Formula & Theory & Si-I bond length within the adsorbate [Å] \\
\hline
surface-bound SiIOCH3 on (210)-oriented HfSi (silicon termination, axial lengths b < c < a) & rev-vdW-DF2 & 2.74 \\